| Formula | System | Method | Remark | Result |
|---|---|---|---|---|
| In-Ga-Zn oxide (amorphous, 1:4:1 metal atomic ratio) | O atom (bonded to 1 In and 2 Ga; 2.61 Å from the defect) at an O vacancy with one H 2.6 Å away (charge -1; as H on metal; the missing O was bonded to 1 In and 2 Ga; the metals nearest to the vacant site are Ga at 1.4 Å, In at 1.9 Å, Ga at 2.1 Å, Zn at 3.1 Å and Ga at 3.4 Å) | LAK on r2SCAN geometries | such values missed their lab check; a learned potential made the glass; metals trap two of the electrons, and in HSE06 such forms are almost never as stable as charge +1 | C_Q(¹⁷O) 5.81 MHz |
| a-GaZnO (Ga:Zn = 1:2) | O atom (bonded to 4 Zn; 3.51 Å from the defect) at an O vacancy holding two H (charge +2; as one H on metal and a hydroxyl; the missing O was bonded to 2 Ga and 1 Zn; nearest metals Ga at 1.9 Å, Ga at 1.9 Å, Ga at 2.9 Å, Zn at 3.0 Å and Zn at 3.3 Å) | HSE06 on r2SCAN geometries | such values missed their lab check; a learned potential made the glass | C_Q(¹⁷O) 1.92 MHz |
| amorphous form of Ga2O3 | O atom (bonded to 3 Ga; 3.94 Å from the defect) at an O vacancy holding two H (charge +2; as one H on metal and a hydroxyl; the missing O was bonded to 3 Ga; nearest metals Ga at 1.8 Å, Ga at 1.9 Å, Ga at 2.3 Å, Ga at 3.0 Å and Ga at 3.7 Å) | HSE06 on r2SCAN geometries | such values missed their lab check; a learned potential made the glass | C_Q(¹⁷O) 5.68 MHz |
| In-Ga-Zn oxide (amorphous, 1:1:2 metal atomic ratio) | O atom (bonded to 1 In, 2 Ga and 1 Zn; 3.92 Å from the defect) at an O vacancy with one H 4.3 Å away (charge -1; as H on metal; the missing O was bonded to 2 In and 2 Zn; the metals nearest to the vacant site are In at 1.7 Å, Zn at 1.9 Å, Zn at 2.0 Å, Zn at 2.6 Å and Zn at 3.3 Å) | DFT-r2SCAN | such values missed their lab check; a learned potential made the glass; it may ionize in a larger cell; metals trap two of the electrons, and in HSE06 such forms are almost never as stable as charge +1; includes a lasting rearrangement of the glass | C_Q(¹⁷O) 2.86 MHz; η (EFG) 0.40 |